compound, symmetry, system, method, remark, result
V2Mo13, P-1, "(0 0 1) facet, 12.7 Å film", r²SCAN+SOC, -, D(E) averaged from about 0.2 eV below to about 0.2 eV above EF 0.720 states/eV per atom
LaRhGe, I4_1md, "(1 1 0) facet, 7.6 Å film", PBEsol, -, D(E) averaged from about 0.2 eV below to about 0.2 eV above EF 0.636 states/eV per atom
La2Rh2In3, C2/m, "(100) surface, 14.1 Å film", HSE06, -, D(E) averaged from about 0.2 eV below to about 0.2 eV above EF 0.604 states/eV per atom
Hf2NbWC4, C2/m, "(0 1 0) facet, 7.9 Å film", r²SCAN+SOC, -, D(E) averaged from about 0.2 eV below to about 0.2 eV above EF 0.362 states/eV per atom
BaCd, Pm-3m, -, HSE06, -, D(E) averaged from about 0.2 eV below to about 0.2 eV above EF 0.586 states/eV per atom; average Fermi velocity 7.568 10⁵ m/s
Mn2Ge, I4/mmm, -, r2SCAN, -, D(E) averaged from about 0.2 eV below to about 0.2 eV above EF 0.606 states/eV per atom; degree of spin polarisation around EF 2.45 %; maximum site-projected spin moment 3.040 μ_B
Mn3Co, P6_3/mmc, "(0001) facet, 5.8 Å film", PBEsol, doubtful, D(E) averaged from about 0.2 eV below to about 0.2 eV above EF 1.222 states/eV per atom; degree of spin polarisation around EF -5.55 %; maximum site-projected spin moment 0.947 μ_B
Ni5SiSe2, I4/mmm, "2D slab, 1 layer", r2SCAN, -, D(E) averaged from about 0.2 eV below to about 0.2 eV above EF 0.563 states/eV per atom
CaNiSi3, I4mm, "(1 0 0) facet, 6.1 Å film", BEEF-vdW, -, D(E) averaged from about 0.2 eV below to about 0.2 eV above EF 0.512 states/eV per atom
Hf2PdCu2, P4/mbm, -, r²SCAN+SOC, -, D(E) averaged from about 0.2 eV below to about 0.2 eV above EF 0.700 states/eV per atom
V4Au2CN, P-3m1, "(10-10) facet, 7.6 Å film", PBEsol, -, D(E) averaged from about 0.2 eV below to about 0.2 eV above EF 0.866 states/eV per atom
Ba3Au2Ge4, -, "(001) slab, about 9 Å thick (on the ordered crystal's own axes), with Sr for the outermost Ba", PBEsol, -, D(E) averaged from about 0.2 eV below to about 0.2 eV above EF 0.717 states/eV per atom
La4GeSb, -, "(001) film, about 9 Å thick (on the ordered crystal's own axes)", PBEsol, -, D(E) averaged from about 0.2 eV below to about 0.2 eV above EF 1.439 states/eV per atom
Y3PtAl3Si2, P-62m, "(10-10) surface, 11.8 Å film", MS-B86bl, doubtful, D(E) averaged from about 0.2 eV below to about 0.2 eV above EF 0.290 states/eV per atom
Zr2Nb, P4/nmm, "(0 0 1) facet, 11.3 Å film", optB88-vdW, -, D(E) averaged from about 0.2 eV below to about 0.2 eV above EF 1.578 states/eV per atom
CoNiCu6, R3m, -, r2SCAN, -, D(E) averaged from about 0.2 eV below to about 0.2 eV above EF 0.503 states/eV per atom; degree of spin polarisation around EF -42.85 %; maximum site-projected spin moment 1.982 μ_B